Simulation summary

Task: estimate the r2SCAN molecular dynamics result for the recoil ejection of Cl from the surface of Si(100)-(2×1), with one H on each dimer atom, then modified (added HCl: 3.4 per nm²) (kick along the outward normal to the Cl atom, which has 1 Cl-Si bond to the surface and is outermost, 1.18 nm² cell at 0 K, one trajectory after a recoil of 4.685 eV).
Answer: potential energy gain after 10.31 fs 0.57 eV, potential energy gain after 22.53 fs 1.46 eV, potential energy gain after 37.93 fs 2.21 eV, potential energy gain after 59.93 fs 2.79 eV and potential energy gain after 136.93 fs 3.60 eV